At the PBEsol level, ScTiCo₄ (F-43m, #216) shows a wavenumber of the lowest-lying optical phonon at the Brillouin zone centre (negative if imaginary) of 107.0 cm-1. At the r2SCAN level, RhAl₃ (P6₃/mmc, #194) shows a cell volume per atom of 15.2 A^3/atom. At the PBEsol level, ScAg₂Si₂ (I4/mmm, #139) (using the EuAg₂Si₂ cell parameters) shows an average nearest-neighbor distance ⟨d_NN⟩ of 2.581 Å and a ⟨d_NN⟩ (Sc site, 16-fold coordination) of 3.278 Å. According to MS1, K₂NaRhH₆ (P-3m1, #164) has a CBM effective mass of 0.81 mₑ. According to TASK, BaBi₂O₄ (C2/m, #12) ((100)-plane biaxial strain: +2.4%) has a calculated band gap of 3.90 eV. According to PBEsol, CdZn₄SSe₄ (I-4m2, #119) (remark: without LO-TO splitting) has an ω_max(Γ) of 292 cm-1. According to r2SCAN, Ru4Al3In9 (P1) (+2.4% biaxial strain in the (001) plane) has a largest In–ligand distance in the first coordination shell of 3.369 Å and a strain component in the direction normal to (001) of -1.808 %. At the HISS level, RaNaSF (P4/nmm, #129) shows a C13 of 29.47 GPa, a C33 of 58.35 GPa, a C44 of 23.72 GPa, a ν_H of 0.277, a longitudinal wave velocity of the polycrystalline aggregate of 3.670 km s⁻¹ and a transverse sound velocity v_t of the polycrystalline aggregate of 2.038 km s⁻¹. According to SevenNet-0+D3(BJ) (machine-learned potential), InGa₄P₃As₂ (R3m, #160) (+1.5% [11-20] uniaxial strain, lateral dimensions fixed) has an energy relative to the unstrained structure of 1.614 meV atom⁻¹ and a uniaxial tensile stress (negative in compression) of 1.554 GPa. According to HSE06, Sr₂BaAl (P4mm, #99) (remark: without LO-TO splitting) has an ω_max(Γ) of 166 cm-1. According to r2SCAN+rVV10, W₃Fe (Cmmm, #65) has a cell volume per atom of 14.8 A^3/atom. At the r2SCAN level, MgAl₂SnO₆ (R3, #146) shows an a of 5.011 Å, a lattice constant c of 13.39 Å, a D_calc of 5.010 g/cc and an average nearest-neighbor distance ⟨d_NN⟩ of 1.902 Å.